Calculated properties

r²SCAN run on interstitial B at the metastable form of the coincidence interface of Si-terminated NiSi2(111) with N-terminated TiN(111), one solute atom per 0.88 nm², matched at 7:12 surface cells, rotated by 10.9°, TiN strained by -2.8% and -2.8% (remark: not checked against measurements; an idealized interface, with no sites tried inside the TiN; the clean interface may be only metastable; the conductor would break within itself first; the fracture surfaces are metastable) finished: EFS^seg, bulk NiSi2 interstitial site to NiSi2 fracture surface (negative if bound) = -3.29 eV